Computed values

Compound, Space group, Method, Remark, Mixing energy relative to Mg3Zn2STe4 and Mg3Hg2STe4 in the R3m structure [meV/atom]
Mg3ZnHgSTe4, Cm, DFT-PBEsol, doubtful: the cell and its end members may not have kept one structure, -2.442